Calculated properties

GdAg8Cd3InSn3Te12S4 (space group Pm) by DFT-HSE06 → theoretical energy band gap 0.67 eV
trigonal CaMgCdP$_{2}$ (space group P3m1) by HSE06 with spin-orbit coupling → theoretical energy band gap 2.00 eV